Relaxed structures from a DFT study of Ba on Ge's site in Ge4SeS3 (P-1)

They can include metastable forms and reference structures, such as a clean host or a free molecule. Learned potentials proposed many of the starting structures, and made any amorphous part.

A periodic cell (BaGe31S24Se8), relaxed in r2SCAN+rVV10 with forces of up to 0.27 eV/Å left:
64
Lattice="2.3529 -11.3034 -0.0003 -11.5463 -0.0593 -0.0006 -3.515 2.8268 -10.6645" pbc="T T T"
Ge -6.881 -7.412 -9.487
Ge -1.122 -7.353 -9.543
Ge -10.362 -4.61 -9.522
Ge -8.035 -1.792 -9.406
Ge -2.254 -1.731 -9.393
Ge -11.474 1.032 -9.434
S -12.715 -5.023 -9.29
Ge -4.553 -4.625 -9.309
Ge -5.666 1.061 -9.341
S -9.247 -7.859 -9.176
S -3.492 -7.817 -9.117
S -6.982 -5.004 -9.132
S -10.427 -2.18 -9.122
S -4.65 -2.171 -9.12
S -8.058 0.627 -9.083
S -13.86 0.655 -9.149
Se -0.578 -7.793 -7.057
S -9.801 -5.052 -7.142
S -10.929 0.673 -7.058
Se -6.409 -7.818 -6.982
S -4.278 -4.974 -6.999
S -5.127 0.626 -7.005
Se -7.536 -2.168 -6.925
Se -1.842 -1.866 -6.922
Ge -9.635 -7.44 -6.815
Ge -7.387 -4.697 -6.758
Ge -5 -1.789 -6.756
Ge -10.879 -1.695 -6.75
Ge -2.73 0.946 -6.757
Ge -3.954 -7.324 -6.745
Ge -8.563 0.989 -6.736
Ba -1.308 -4.866 -6.203
Ge -9.925 -9.538 -4.003
Ge -4.15 -9.519 -3.978
Ge -7.703 -6.766 -3.985
Ge -5.297 -3.884 -3.999
Ge -8.861 -1.12 -3.962
Ge -3.068 -1.105 -3.981
Ge -1.929 -6.836 -3.766
Se -5.173 -6.399 -3.761
Ge -10.978 -3.864 -3.755
Se -12.12 -0.766 -3.754
S -7.551 -9.169 -3.695
Se -10.941 -6.421 -3.673
S -2.908 -3.517 -3.653
Se -6.361 -0.731 -3.735
S -1.766 -9.175 -3.616
S -8.663 -3.521 -3.591
S -4.65 -9.162 -1.612
S 1.169 -9.185 -1.622
S -8.023 -6.363 -1.592
S -5.747 -3.53 -1.608
S -9.27 -0.673 -1.597
S -3.467 -0.711 -1.603
S -2.307 -6.352 -1.49
S 0.003 -3.481 -1.495
Ge -7.037 -9.559 -1.329
Ge -2.401 -3.913 -1.257
Ge -1.201 -9.608 -1.245
Ge -4.729 -6.756 -1.236
Ge -8.11 -3.953 -1.22
Ge -11.638 -1.086 -1.226
Ge -5.836 -1.12 -1.245
Ge -10.363 -6.857 -1.085

A periodic cell (BaGe31S24Se8, charge +2), relaxed in r2SCAN+rVV10 with forces of up to 0.13 eV/Å left:
64
Lattice="2.3529 -11.3034 -0.0003 -11.5463 -0.0593 -0.0006 -3.515 2.8268 -10.6645" pbc="T T T"
Ge -4.809 -4.441 -9.934
Ge -1.097 -7.434 -9.464
Ge -10.467 -4.438 -9.524
Ge -6.788 -7.421 -9.438
Ge -8.029 -1.776 -9.383
Ge -2.278 -1.68 -9.417
Ge -11.445 1.06 -9.411
Ge -5.566 0.793 -9.323
S -3.357 -8.119 -9.189
S -9.158 -7.837 -9.149
S -6.989 -5.009 -9.101
S -10.439 -2.128 -9.109
S -4.694 -2.136 -9.15
S -7.992 0.612 -9.069
S -13.848 0.711 -9.122
S -1.824 -5.127 -9.007
S -3.598 -5.176 -7.785
S -9.768 -5.003 -7.201
Se -0.52 -7.782 -6.999
Se -6.205 -7.746 -6.96
S -5.067 0.517 -6.952
S -10.875 0.726 -7.037
Ge -3.67 -7.531 -6.917
Se -7.573 -2.128 -6.9
Se -1.866 -1.863 -6.94
Ge -9.564 -7.413 -6.825
Ge -7.421 -4.619 -6.73
Ge -4.999 -1.892 -6.745
Ge -10.9 -1.63 -6.687
Ge -2.655 0.892 -6.71
Ge -8.49 1.015 -6.709
Ba -1.171 -4.746 -6.037
Ge -9.918 -9.523 -4.003
Ge -4.146 -9.548 -3.995
Ge -3.068 -1.084 -3.972
Ge -7.771 -6.77 -3.911
Ge -5.383 -3.851 -3.877
Ge -8.825 -1.117 -3.927
S -7.549 -9.158 -3.685
Ge -2.005 -6.886 -3.746
Se -11.031 -6.394 -3.674
Se -12.106 -0.748 -3.733
Se -6.328 -0.749 -3.698
S -1.761 -9.193 -3.623
Se -5.271 -6.376 -3.644
Ge -10.962 -3.777 -3.642
S -2.958 -3.503 -3.634
S -8.652 -3.525 -3.506
S -4.622 -9.198 -1.622
S 1.152 -9.14 -1.616
S -9.247 -0.67 -1.571
S -3.429 -0.713 -1.597
S -8.147 -6.367 -1.499
S -2.499 -6.294 -1.473
S -5.753 -3.539 -1.517
S -0.035 -3.449 -1.418
Ge -7.022 -9.569 -1.329
Ge -1.193 -9.616 -1.278
Ge -2.487 -3.801 -1.253
Ge -4.858 -6.861 -1.181
Ge 1.033 -6.744 -1.19
Ge -5.804 -1.105 -1.19
Ge -11.615 -1.048 -1.219
Ge -8.142 -3.931 -1.128

A periodic cell (BaGe31S24Se8), relaxed in r2SCAN+rVV10:
64
Lattice="2.3529 -11.3034 -0.0003 -11.5463 -0.0593 -0.0006 -3.515 2.8268 -10.6645" pbc="T T T"
Ba -12.269 -7.69 -9.777
Ge -10.365 -4.53 -9.35
Ge -8.041 -1.763 -9.41
Ge -2.232 -1.78 -9.371
Ge -5.814 1.09 -9.354
Ge -6.799 -7.457 -9.346
Ge -4.483 -4.633 -9.328
Ge -11.474 1.009 -9.277
S -3.709 -7.864 -9.101
S -6.887 -5.04 -9.068
S -12.72 -4.753 -9.086
S -4.609 -2.203 -9.08
S -10.399 -2.143 -9.073
S -9.225 -7.887 -8.969
S -13.86 0.637 -8.994
S -8.163 0.62 -9.045
S -9.768 -5.012 -6.981
S -3.982 -5.023 -6.986
S -5.208 0.653 -6.991
Se -6.4 -7.797 -6.853
Se -7.519 -2.161 -6.934
Se -1.789 -2.054 -6.881
S -10.958 0.615 -6.937
Ge -3.843 -7.45 -6.775
Se -0.633 -7.725 -6.679
Ge -7.389 -4.683 -6.71
Ge -1.602 -4.608 -6.745
Ge -10.815 -1.787 -6.689
Ge -5.01 -1.745 -6.723
Ge -8.587 0.987 -6.657
Ge -9.675 -7.406 -6.598
Ge -2.849 1.071 -6.602
Ge -11.039 -3.958 -4.055
Ge -9.932 -9.516 -3.992
Ge -4.08 -9.535 -4.046
Ge -1.86 -6.777 -3.996
Ge -7.67 -6.71 -3.976
Ge -5.318 -3.876 -3.997
Ge -8.834 -1.164 -4.028
Ge -3.149 -1.111 -3.993
Se -12.16 -0.765 -3.862
S -7.526 -9.152 -3.782
Se -6.345 -0.753 -3.753
Se -10.901 -6.446 -3.664
Se -5.161 -6.386 -3.731
S -8.684 -3.551 -3.673
S -2.954 -3.504 -3.685
S -1.732 -9.179 -3.631
S -4.588 -9.185 -1.67
S -0.03 -3.541 -1.675
S -9.289 -0.684 -1.663
S 1.18 -9.162 -1.594
S -8.037 -6.346 -1.571
S -2.297 -6.324 -1.583
S -5.781 -3.527 -1.609
S -3.479 -0.689 -1.598
Ge -6.914 -9.516 -1.539
Ge -0.158 -1.214 -1.493
Ge -1.225 -9.579 -1.266
Ge -8.165 -3.921 -1.295
Ge -2.438 -3.923 -1.324
Ge -10.399 -6.785 -1.166
Ge -4.654 -6.751 -1.235
Ge -5.862 -1.115 -1.244

A periodic cell (BaGe31S24Se8, charge +2), relaxed in r2SCAN+rVV10 with forces of up to 0.17 eV/Å left:
64
Lattice="2.3529 -11.3034 -0.0003 -11.5463 -0.0593 -0.0006 -3.515 2.8268 -10.6645" pbc="T T T"
Ba -12.303 -7.717 -9.998
Ge -2.346 -1.755 -9.468
Ge -6.699 -7.466 -9.398
Ge -8.053 -1.841 -9.39
Ge -5.859 1.134 -9.398
Ge -4.412 -4.584 -9.297
Ge -11.422 0.977 -9.345
S -3.712 -7.813 -9.083
S -6.777 -5.043 -9.061
Ge -10.179 -4.783 -9.081
S -4.688 -2.134 -9.113
S -8.181 0.582 -9.058
S -13.878 0.65 -9.095
S -9.178 -7.919 -9.044
S -10.425 -2.372 -9.037
S -12.44 -5.351 -8.156
S -10.957 0.552 -7.013
S -5.177 0.7 -7.023
Se -6.409 -7.819 -6.885
Se -0.511 -7.243 -6.866
S -4.087 -4.952 -6.898
Se -7.496 -2.185 -6.915
Se -1.848 -1.951 -6.948
S -9.439 -5.112 -6.838
Ge -2.899 1.225 -6.836
Ge -9.456 -7.489 -6.676
Ge -3.864 -7.398 -6.746
Ge -7.091 -4.691 -6.653
Ge -10.84 -1.849 -6.711
Ge -5.006 -1.717 -6.746
Ge -8.596 0.944 -6.675
Ge -1.945 -4.321 -5.989
Ge -9.883 -9.567 -4.084
Ge -4.107 -9.51 -4.114
Ge -11.024 -3.974 -4.06
Ge -8.847 -1.203 -4.055
Ge -7.673 -6.748 -3.956
Ge -3.203 -0.992 -4.017
Ge -1.954 -6.669 -3.909
Ge -5.47 -3.834 -3.946
Se -12.172 -0.825 -3.941
S -7.485 -9.202 -3.846
S -1.754 -9.075 -3.764
Se -6.357 -0.739 -3.79
Se -10.96 -6.462 -3.715
Se -5.188 -6.355 -3.705
S -8.678 -3.595 -3.659
S -3.09 -3.381 -3.669
S -4.55 -9.19 -1.725
S 1.161 -9.163 -1.695
S -0.067 -3.599 -1.695
S -9.295 -0.733 -1.694
S -3.527 -0.595 -1.656
Ge -6.87 -9.547 -1.615
S -8.064 -6.408 -1.569
S -5.835 -3.505 -1.572
Ge -0.185 -1.269 -1.592
S -2.334 -6.285 -1.545
Ge -1.253 -9.493 -1.393
Ge -10.427 -6.806 -1.269
Ge -8.206 -3.965 -1.282
Ge -2.46 -3.893 -1.28
Ge -5.922 -1.066 -1.28
Ge -4.704 -6.771 -1.227

A periodic cell (BaGe31S24Se8), relaxed in r2SCAN+rVV10:
64
Lattice="2.3529 -11.3034 -0.0003 -11.5463 -0.0593 -0.0006 -3.515 2.8268 -10.6645" pbc="T T T"
Ge -1.098 -7.361 -9.505
Ge -10.29 -4.632 -9.363
Ge -8.036 -1.798 -9.437
Ge -2.235 -1.721 -9.422
Ge -11.504 1.002 -9.365
Ge -5.736 1.031 -9.413
Ge -6.957 -7.499 -9.218
S -3.479 -7.826 -9.108
S -12.692 -5.01 -9.073
Ge -4.463 -4.506 -9.147
S -10.405 -2.217 -9.08
S -13.878 0.619 -9.058
S -8.115 0.625 -9.08
S -9.265 -7.865 -9.021
S -6.892 -5.032 -9.008
S -4.619 -2.164 -9.028
Se -0.612 -7.74 -6.995
S -9.783 -5.015 -6.986
S -10.951 0.609 -7.008
S -5.221 0.676 -7.045
S -3.958 -5.002 -6.901
Se -7.546 -2.14 -6.932
Se -1.748 -2.106 -6.927
Se -6.357 -7.824 -6.84
Ge -3.822 -7.434 -6.707
Ge -1.551 -4.616 -6.669
Ge -10.795 -1.784 -6.695
Ge -8.579 0.93 -6.683
Ge -2.852 1.051 -6.653
Ge -9.681 -7.414 -6.635
Ge -7.424 -4.648 -6.641
Ge -5.056 -1.7 -6.636
Ge -4.121 -9.541 -4.119
Ge -1.897 -6.768 -4.084
S -1.787 -9.139 -3.967
Ge -7.675 -6.778 -4.004
Ge -11.11 -3.901 -3.957
Ge -5.284 -3.881 -4.032
Ge -9.883 -9.522 -3.925
Ge -8.857 -1.104 -3.94
Ge -3.088 -1.136 -3.904
Se -10.934 -6.423 -3.752
Se -5.166 -6.396 -3.81
Se -12.112 -0.761 -3.767
Se -6.334 -0.755 -3.755
S -7.48 -9.182 -3.742
S -2.906 -3.565 -3.734
S -8.735 -3.511 -3.672
S -4.614 -9.159 -1.723
S -2.319 -6.34 -1.677
S 1.432 -9.128 -1.58
S -8.014 -6.323 -1.623
S -5.793 -3.6 -1.646
S -0.051 -3.476 -1.595
S -3.409 -0.983 -1.554
S -9.264 -0.668 -1.583
Ge -7.038 -9.547 -1.376
Ge -2.45 -3.857 -1.358
Ge -10.336 -6.839 -1.259
Ge -4.682 -6.754 -1.333
Ge -8.172 -3.93 -1.337
Ge -5.76 -1.23 -1.259
Ge -11.653 -1.11 -1.286
Ba -1.554 -9.326 -0.969

A periodic cell (BaGe31S24Se8, charge +2), relaxed in r2SCAN+rVV10:
64
Lattice="2.3529 -11.3034 -0.0003 -11.5463 -0.0593 -0.0006 -3.515 2.8268 -10.6645" pbc="T T T"
Ge -8.029 -1.733 -9.467
Ge -1.158 -7.398 -9.395
Ge -10.323 -4.667 -9.366
Ge -2.256 -1.715 -9.378
Ge -11.486 0.991 -9.318
Ge -5.715 1.112 -9.34
S -10.398 -2.232 -9.16
Ge -6.964 -7.49 -9.115
S -12.735 -5.049 -9.096
Ge -4.494 -4.483 -9.069
S -13.856 0.604 -9.051
S -8.096 0.69 -9.111
S -9.29 -7.891 -9.005
S -3.554 -7.75 -9.009
S -6.933 -5.007 -8.97
S -4.632 -2.111 -9.039
S -9.803 -5.05 -6.973
S -10.91 0.56 -7.019
S -5.253 0.723 -7.007
Se -0.633 -7.75 -6.922
Se -7.534 -2.126 -6.95
Se -1.71 -2.145 -6.95
S -4.008 -4.931 -6.826
Ge -10.729 -1.86 -6.799
Se -6.421 -7.81 -6.735
Ge -1.576 -4.655 -6.702
Ge -5.052 -1.675 -6.667
Ge -8.532 0.936 -6.717
Ge -9.686 -7.447 -6.641
Ge -3.908 -7.361 -6.628
Ge -7.433 -4.649 -6.618
Ge -2.875 1.048 -6.631
Ge -4.181 -9.473 -4.166
Ge -9.802 -9.897 -4.143
Ge -1.967 -6.719 -4.122
Ge -10.998 -4.102 -4.14
Ge -8.634 -1.159 -4.13
Ge -2.72 -1.115 -4.056
S -1.899 -9.049 -3.928
Ge -7.886 -6.736 -3.897
Ge -5.383 -3.703 -3.934
Se -11.652 -1.118 -3.925
S -8.648 -3.579 -3.753
Se -6.075 -0.668 -3.795
Se -10.977 -6.678 -3.702
Se -5.359 -6.242 -3.715
S -7.616 -9.156 -3.584
S -2.96 -3.431 -3.591
S 1.082 -10.042 -1.757
S -4.715 -9.027 -1.724
S -2.469 -6.259 -1.672
S 0.082 -3.792 -1.683
S -8.864 -0.747 -1.671
S -2.517 -0.412 -1.655
S -5.917 -3.361 -1.561
S -8.274 -6.248 -1.527
Ge -6.979 -9.648 -1.274
Ge -4.84 -6.634 -1.288
Ge -2.36 -3.897 -1.276
Ge -8.276 -3.841 -1.336
Ge -11.423 -1.28 -1.349
Ge -6.321 -1.013 -1.29
Ge 0.905 -6.221 -1.183
Ba -1.726 -9.199 -0.901

A periodic cell (BaGe71S54Se18), relaxed in r2SCAN+rVV10 with forces of up to 0.12 eV/Å left:
144
Lattice="6.8548 8.5378 -10.6638 6.9353 8.5062 10.6651 10.3842 -8.4173 -10.6642" pbc="T T T"
Se 17.819 0.835 -17.657
Ge 14.558 1.176 -17.418
Ge 14.26 -0.932 -14.787
Ge 16.503 1.853 -14.779
Ge 13.093 4.74 -14.667
S 16.581 -0.514 -14.624
Ge 18.856 4.749 -14.625
Se 13.233 2.21 -14.474
S 15.464 5.09 -14.358
S 21.222 5.145 -14.323
S 13.752 -0.567 -12.359
S 16.049 2.271 -12.353
S 11.499 -3.413 -12.253
S 10.342 2.226 -12.277
S 12.607 5.026 -12.287
S 18.355 5.079 -12.26
Ge 11.374 -0.996 -12.002
Ge 13.673 1.848 -12.001
Ge 10.224 4.64 -11.984
Ge 15.971 4.697 -12.001
Ge 12.551 7.442 -11.93
Ge 18.29 7.499 -11.912
Ge 10.481 -7.329 -9.474
Ge 12.812 -4.537 -9.368
Ge 9.308 -1.67 -9.436
Ge 11.649 1.137 -9.363
Ge 8.139 3.987 -9.432
Ge 13.911 3.992 -9.427
Ge 19.7 4.039 -9.43
Ge 10.45 6.783 -9.376
Ge 16.22 6.828 -9.377
Ge 22.006 6.854 -9.399
Ge 14.999 -1.735 -9.186
S 10.429 -4.91 -9.1
S 9.259 0.743 -9.087
Ge 17.467 1.265 -9.13
S 11.541 3.557 -9.088
S 8.07 6.393 -9.075
S 13.838 6.41 -9.088
S 19.616 6.446 -9.097
S 10.347 9.207 -9.093
S 16.114 9.245 -9.098
S 21.898 9.277 -9.114
S 12.684 -2.1 -9.022
S 15.051 0.739 -9.008
S 17.309 3.613 -9.028
S 7.566 -4.959 -7.035
S 6.397 0.692 -7.019
S 12.142 0.731 -6.988
S 5.182 6.352 -7.041
S 10.98 6.37 -7.017
S 16.738 6.428 -7.012
Se 13.216 9.258 -6.955
Se 18.988 9.29 -6.968
Se 9.761 -2.068 -6.939
Se 8.616 3.582 -6.948
Se 14.378 3.62 -6.925
Ge 9.933 -4.6 -6.723
Ge 6.519 -1.71 -6.728
Ge 8.771 1.061 -6.71
Ge 5.36 3.96 -6.713
Ge 11.117 3.972 -6.716
Ge 16.875 4.048 -6.65
Ge 7.544 6.734 -6.681
Ge 13.346 6.728 -6.715
Ge 19.122 6.77 -6.724
Ge 9.936 9.6 -6.715
Ge 15.719 9.658 -6.727
Ge 12.245 -1.669 -6.644
Ge 14.501 1.102 -6.646
Ge 8.458 -1.042 -3.963
Ge 5.086 1.798 -4.019
Ge 10.81 1.901 -3.959
Ge 16.589 1.932 -3.958
Ge 13.044 4.668 -3.951
Ge 18.865 4.687 -3.951
Ge 15.431 7.575 -3.973
Ge 11.943 10.285 -3.997
Ge 17.658 10.319 -3.989
Ge 14.254 13.224 -3.966
Ge 14.213 -0.987 -3.935
Ge 7.284 4.558 -3.902
Ge 9.725 7.561 -3.914
Se 5.196 -0.721 -3.762
Se 4.053 4.955 -3.757
Se 8.639 10.647 -3.763
Se 14.435 10.706 -3.762
Se 10.964 -0.632 -3.736
Se 16.724 -0.595 -3.722
S 7.46 2.118 -3.734
S 13.189 2.258 -3.663
S 18.964 2.278 -3.672
Se 9.804 5.012 -3.748
Se 15.562 5.047 -3.741
S 12.138 7.888 -3.724
S 17.808 7.921 -3.692
S 16.621 13.576 -3.678
S 2.276 -0.667 -1.599
S 8.057 -0.67 -1.604
S 13.813 -0.59 -1.574
S 4.555 2.079 -1.643
S 10.311 2.21 -1.597
S 16.101 2.245 -1.596
S 6.926 4.729 -1.565
S 12.646 5.072 -1.589
S 9.454 7.874 -1.577
S 14.98 7.891 -1.61
S 11.555 10.738 -1.626
S 13.761 13.544 -1.602
Ge 7.912 1.795 -1.351
Ge 2.175 1.747 -1.329
Ge 13.708 1.84 -1.308
Ge 4.582 4.462 -1.271
Ge 10.258 4.637 -1.278
Ge 16.054 4.665 -1.254
Ge 12.559 7.508 -1.345
Ge 9.224 10.223 -1.28
Ge 14.903 10.296 -1.265
Ge 11.382 13.137 -1.317
Ge 13.696 15.954 -1.245
Ba 6.459 7.692 -0.963
Ge 5.858 1.106 1.224
Ge 11.633 1.149 1.213
Ge 10.473 6.826 1.203
Ge 8.177 3.937 1.264
Ge 13.975 3.972 1.273
Ge 12.81 9.631 1.289
S 5.795 3.531 1.6
S 11.591 3.563 1.578
S 8.074 6.385 1.584
S 13.873 6.395 1.568
S 10.414 9.236 1.603
S 12.7 12.048 1.577
S 8.711 3.527 3.629
S 2.95 3.466 3.662
Se 10.94 6.41 3.703
Se 9.792 12.063 3.727
S 7.579 9.178 3.782
Ge 11.082 3.885 3.941
Se 5.177 6.346 3.859
Ge 5.316 3.787 3.981
Ge 7.713 6.742 3.976
Ge 9.989 9.551 3.988
Ge 9.625 7.434 6.702

A periodic cell (BaGe31S24Se8), relaxed in HSE06:
64
Lattice="2.3529 -11.3034 -0.0003 -11.5463 -0.0593 -0.0006 -3.515 2.8268 -10.6645" pbc="T T T"
Ge -1.107 -7.352 -9.489
Ge -10.301 -4.624 -9.357
Ge -8.053 -1.787 -9.425
Ge -2.251 -1.718 -9.412
Ge -11.509 1.008 -9.362
Ge -5.747 1.035 -9.409
Ge -6.963 -7.485 -9.213
S -3.482 -7.827 -9.09
S -12.7 -5.005 -9.069
Ge -4.478 -4.504 -9.142
S -10.416 -2.213 -9.067
S -13.881 0.621 -9.051
S -8.122 0.633 -9.075
S -9.267 -7.861 -9.006
S -6.899 -5.023 -9.002
S -4.631 -2.167 -9.013
Se -0.621 -7.734 -6.986
S -9.792 -5.014 -6.992
S -10.956 0.61 -7.017
S -5.223 0.682 -7.049
S -3.963 -5.001 -6.905
Se -7.555 -2.135 -6.93
Se -1.76 -2.102 -6.926
Se -6.369 -7.82 -6.838
Ge -3.835 -7.427 -6.704
Ge -1.56 -4.614 -6.68
Ge -10.808 -1.778 -6.693
Ge -8.59 0.931 -6.692
Ge -2.858 1.053 -6.662
Ge -9.689 -7.406 -6.632
Ge -7.438 -4.647 -6.649
Ge -5.065 -1.69 -6.635
Ge -4.121 -9.539 -4.124
Ge -1.891 -6.768 -4.093
S -1.791 -9.137 -3.967
Ge -7.661 -6.791 -4.002
Ge -11.103 -3.901 -3.955
Ge -5.273 -3.882 -4.023
Ge -9.867 -9.519 -3.907
Ge -8.849 -1.113 -3.946
Ge -3.082 -1.149 -3.895
Se -10.923 -6.425 -3.759
Se -5.154 -6.399 -3.815
Se -12.109 -0.76 -3.762
Se -6.327 -0.759 -3.761
S -7.469 -9.187 -3.73
S -2.9 -3.571 -3.727
S -8.732 -3.515 -3.667
S -4.603 -9.157 -1.738
S -2.312 -6.349 -1.694
S -5.787 -3.616 -1.652
S 1.448 -9.122 -1.571
S -7.996 -6.325 -1.634
S -0.042 -3.476 -1.603
S -3.411 -0.993 -1.55
S -9.259 -0.674 -1.597
Ge -7.02 -9.556 -1.376
Ge -2.436 -3.872 -1.365
Ge -10.314 -6.835 -1.276
Ge -4.669 -6.759 -1.346
Ge -8.163 -3.939 -1.344
Ge -5.757 -1.249 -1.275
Ge -11.64 -1.115 -1.293
Ba -1.548 -9.333 -0.982

A periodic cell (BaGe31S24Se8, charge +2), relaxed in HSE06:
64
Lattice="2.3529 -11.3034 -0.0003 -11.5463 -0.0593 -0.0006 -3.515 2.8268 -10.6645" pbc="T T T"
Ge -8.039 -1.723 -9.452
Ge -1.176 -7.391 -9.381
Ge -10.334 -4.661 -9.357
Ge -2.265 -1.709 -9.367
Ge -11.487 0.996 -9.317
Ge -5.73 1.116 -9.329
S -10.401 -2.23 -9.157
Ge -6.972 -7.474 -9.116
S -12.744 -5.047 -9.094
Ge -4.509 -4.484 -9.072
S -13.853 0.607 -9.051
S -8.105 0.695 -9.101
S -9.292 -7.886 -8.987
S -3.564 -7.753 -9
S -6.94 -4.999 -8.961
S -4.639 -2.117 -9.028
S -9.812 -5.045 -6.975
S -10.909 0.559 -7.027
S -5.253 0.725 -7.005
Se -0.644 -7.746 -6.916
Se -7.542 -2.123 -6.945
Se -1.713 -2.14 -6.948
S -4.015 -4.928 -6.834
Ge -10.732 -1.856 -6.801
Se -6.433 -7.801 -6.739
Ge -1.585 -4.655 -6.715
Ge -5.06 -1.664 -6.664
Ge -8.541 0.941 -6.725
Ge -2.882 1.048 -6.651
Ge -9.698 -7.437 -6.633
Ge -3.919 -7.355 -6.634
Ge -7.446 -4.65 -6.621
Ge -4.186 -9.473 -4.164
Ge -9.793 -9.897 -4.126
Ge -1.958 -6.719 -4.123
Ge -10.986 -4.089 -4.132
Ge -8.635 -1.17 -4.123
Ge -2.707 -1.119 -4.048
S -1.909 -9.047 -3.922
Ge -7.867 -6.736 -3.907
Ge -5.379 -3.71 -3.934
Se -11.65 -1.111 -3.921
Se -6.081 -0.675 -3.799
Se -10.966 -6.66 -3.714
Se -5.343 -6.251 -3.722
S -8.642 -3.582 -3.743
S -7.611 -9.153 -3.569
S -2.963 -3.432 -3.573
S 1.098 -10.061 -1.755
S -4.701 -9.037 -1.735
S -2.452 -6.271 -1.684
S 0.103 -3.785 -1.688
S -8.866 -0.762 -1.678
S -2.503 -0.42 -1.659
S -5.928 -3.37 -1.571
S -8.263 -6.231 -1.543
Ge -11.405 -1.293 -1.352
Ge -6.959 -9.669 -1.275
Ge -4.82 -6.646 -1.3
Ge -2.33 -3.914 -1.276
Ge -8.279 -3.835 -1.336
Ge -6.336 -1.031 -1.306
Ge 0.921 -6.213 -1.208
Ba -1.715 -9.215 -0.916

A periodic cell (BaGe31S24Se8), relaxed in DD-RSH-CAM:
64
Lattice="2.3529 -11.3034 -0.0003 -11.5463 -0.0593 -0.0006 -3.515 2.8268 -10.6645" pbc="T T T"
Ge -1.109 -7.35 -9.5
Ge -10.298 -4.628 -9.361
Ge -8.055 -1.783 -9.435
Ge -2.256 -1.717 -9.421
Ge -11.508 1.007 -9.369
Ge -5.744 1.024 -9.414
Ge -6.961 -7.484 -9.219
S -3.481 -7.837 -9.093
S -12.699 -5.001 -9.073
Ge -4.468 -4.518 -9.149
S -10.418 -2.216 -9.072
S -13.881 0.623 -9.057
S -8.123 0.637 -9.08
S -9.266 -7.861 -9.005
S -6.9 -5.017 -9.004
S -4.636 -2.18 -9.011
Se -0.627 -7.737 -6.989
S -9.79 -5.015 -6.989
S -10.952 0.611 -7.018
S -5.218 0.691 -7.047
S -3.958 -4.987 -6.898
Se -7.554 -2.141 -6.935
Se -1.76 -2.105 -6.93
Se -6.376 -7.824 -6.835
Ge -3.837 -7.417 -6.706
Ge -1.553 -4.619 -6.673
Ge -10.804 -1.779 -6.692
Ge -8.584 0.925 -6.686
Ge -2.85 1.048 -6.655
Ge -9.692 -7.408 -6.626
Ge -7.435 -4.654 -6.641
Ge -5.063 -1.682 -6.631
Ge -4.126 -9.533 -4.131
Ge -1.895 -6.77 -4.095
S -1.793 -9.142 -3.969
Ge -7.667 -6.79 -4.004
Ge -11.108 -3.897 -3.96
Ge -5.278 -3.876 -4.029
Ge -9.872 -9.518 -3.915
Ge -8.85 -1.113 -3.947
Ge -3.08 -1.149 -3.898
Se -10.924 -6.424 -3.757
Se -5.157 -6.394 -3.811
Se -12.103 -0.759 -3.764
Se -6.322 -0.752 -3.758
S -7.474 -9.189 -3.733
S -2.903 -3.571 -3.73
S -8.736 -3.517 -3.665
S -4.601 -9.159 -1.737
S -2.312 -6.343 -1.691
S 1.447 -9.129 -1.572
S -7.994 -6.322 -1.629
S -5.787 -3.62 -1.647
S -0.04 -3.478 -1.598
S -9.26 -0.67 -1.594
S -3.407 -0.989 -1.549
Ge -7.022 -9.549 -1.371
Ge -2.438 -3.864 -1.36
Ge -10.311 -6.839 -1.267
Ge -4.668 -6.76 -1.336
Ge -8.166 -3.933 -1.335
Ge -5.754 -1.253 -1.266
Ge -11.642 -1.116 -1.284
Ba -1.547 -9.33 -0.983

A periodic cell (BaGe31S24Se8, charge +2), relaxed in DD-RSH-CAM:
64
Lattice="2.3529 -11.3034 -0.0003 -11.5463 -0.0593 -0.0006 -3.515 2.8268 -10.6645" pbc="T T T"
Ge -8.04 -1.722 -9.465
Ge -1.18 -7.394 -9.39
Ge -10.332 -4.664 -9.362
Ge -2.268 -1.71 -9.375
Ge -11.486 0.996 -9.323
Ge -5.728 1.117 -9.335
S -10.403 -2.23 -9.16
Ge -6.972 -7.476 -9.118
S -12.746 -5.047 -9.101
Ge -4.506 -4.485 -9.07
S -13.854 0.607 -9.057
S -8.104 0.697 -9.108
S -9.295 -7.886 -8.988
S -3.569 -7.752 -8.999
S -6.941 -4.999 -8.96
S -4.642 -2.116 -9.03
S -9.812 -5.047 -6.972
S -10.906 0.558 -7.029
S -5.255 0.727 -7.006
Se -0.646 -7.743 -6.916
Se -7.545 -2.121 -6.947
Se -1.714 -2.14 -6.949
S -4.014 -4.927 -6.827
Ge -10.73 -1.857 -6.798
Se -6.438 -7.798 -6.733
Ge -1.581 -4.658 -6.713
Ge -5.06 -1.663 -6.658
Ge -8.536 0.94 -6.724
Ge -9.697 -7.44 -6.625
Ge -3.919 -7.356 -6.626
Ge -7.446 -4.651 -6.615
Ge -2.882 1.047 -6.648
Ge -4.188 -9.475 -4.17
Ge -9.795 -9.895 -4.137
Ge -1.957 -6.718 -4.131
Ge -10.985 -4.088 -4.134
Ge -8.635 -1.168 -4.128
Ge -2.71 -1.116 -4.056
S -1.908 -9.048 -3.927
Ge -7.872 -6.735 -3.908
Ge -5.381 -3.707 -3.934
Se -11.646 -1.114 -3.926
Se -6.074 -0.678 -3.798
Se -10.963 -6.665 -3.711
Se -5.344 -6.252 -3.721
S -8.64 -3.582 -3.744
S -7.614 -9.15 -3.567
S -2.964 -3.429 -3.573
S 1.098 -10.06 -1.76
S -4.702 -9.036 -1.735
S -2.451 -6.271 -1.685
S 0.105 -3.784 -1.683
S -8.865 -0.763 -1.675
S -2.5 -0.418 -1.66
S -5.925 -3.372 -1.566
S -8.26 -6.234 -1.538
Ge -6.961 -9.668 -1.267
Ge -4.82 -6.645 -1.292
Ge -2.331 -3.911 -1.269
Ge -8.277 -3.836 -1.331
Ge -11.407 -1.289 -1.343
Ge -6.334 -1.03 -1.293
Ge 0.922 -6.214 -1.193
Ba -1.714 -9.216 -0.919
